At the r2SCAN level, Y<sub>2</sub>NpS<sub>3</sub> (space group I4/mmm, No. 139) shows a magnetization M of 0.00 μB/atom.